Computed values

compound, symmetry, system, functional, remark, result, measured
δ-HfN (001), -, film thickness 9.1 Å, r2SCAN+SOC, -, DOS within ~0.2 eV of EF 0.441 states/eV per atom, -
CsCl-type FeTi (110), -, film thickness 4.1 Å, r2SCAN+rVV10, -, work function 4.39 eV, -
Sb2SeTe2, R3m, "sheet, 2 layers", PBE+D3(BJ), -, mean nearest-neighbour (NN) spacing 2.946 angstrom; thickness d from the bottommost to the topmost atom 17.04 angstrom; mean layer spacing 9.785 angstrom, -
monoclinic GaIn4P4As, Cm, -, DFT-PBEsol, -, harmonic average of the effective mass of holes over crystal directions 0.094 m0, -
Li2MgZrO4, I-4m2, "(100) surface, 6.3 Å film", DFT-r2SCAN, -, electron affinity (EA) 1.88 eV, -
rhombohedral SnCaSc2O6, R3, "Zn_Sc (site 1 of 2), site fraction 1/8", DFT-PBE, -, net μ_spin per cell 0.999 Bohr magnetons; highest spin moment of any atom 0.114 Bohr magnetons, -
monoclinic Zn2MnTe3, Cm, "I_Te (next to 2 Mn and 2 Zn), site fraction 1/18", DFT-PBE, doubtful, net μ_spin per cell 0.026 Bohr magnetons; highest spin moment of any atom 4.108 Bohr magnetons, -
tetragonal MnCuSrAs2 (100), I-4m2, film thickness 4.0 Å, DFT-PBEsol, -, mean nearest-neighbour (NN) spacing 2.489 angstrom; film thickness measured between the outermost atomic centers 5.171 angstrom; closest atom–atom distance 2.302 angstrom, -
orthorhombic Sb2Te3, Pnma, -, HSEsol, -, calculated VBM–CBM gap 0.65 eV, "Sb2Te3 (phase not stated): band gap = 0.3 eV (thermal gap, slowly crystallized samples; zero gap also reported)"
MgNb2O5, Cmcm, "(001) surface, 9.8 Å film", DFT-PBEsol, -, VBM depth below vacuum 4.70 eV, -
SrZn2Si2, Imm2, -, DFT-PBE, -, E_form -0.23 eV atom⁻¹, -
rhombohedral Ti2BiNaO6, R3, "neutral v_Bi, 40-atom host supercell", AM05+U, -, net μ_spin per cell 0.996 Bohr magnetons; highest spin moment of any atom 0.167 Bohr magnetons, -
TiGe2, Immm, "(010) surface, 8.8 Å film", DFT-r2SCAN, doubtful, DOS within ~0.2 eV of EF 0.407 states/eV per atom, -
rhombohedral CdCaF4, R-3m, -, PBE+D4, -, atomic volume 13.8 Å3/atom, -
orthorhombic NiPdGeSi, Pmn21, "Ga_Ge, site fraction 1/8", DFT-PBE, -, DOS within ~0.4 eV of EF 0.285 states/eV per atom, -
KLiTa2O6, C2, "neutral Ta vacancy (site 2 of 2), 30-atom cell, from the pure elements", SevenNet-0 (machine-learned potential), -, E_f 14.65 eV, -